Calculated properties

PBE run on HfSiC2 (R3m), (11-20) surface, 11.5 Å film finished: electron affinity = 3.1 eV
r2SCAN+D3(BJ)-ATM run on cubic AlNaK2F6(110) slab (Fm-3m, No. 225), 11.5 Å thick film finished: calculated band gap = 6.4 eV